DFT results

| crystal | case | theory | remark | optical permittivity along a | optical permittivity along b | optical permittivity along c |
|---|---|---|---|---|---|---|
| NaCl-type CaO with 2 Zn substituted for Ca per 16 formula units | one quasi-random cell, stress-free, space group Fmm2, pseudocubic axes a ≤ b ≤ c | PBEsol on r2SCAN+rVV10 geometries | this method missed its lab check | 4.04 | 4.04 | 4.04 |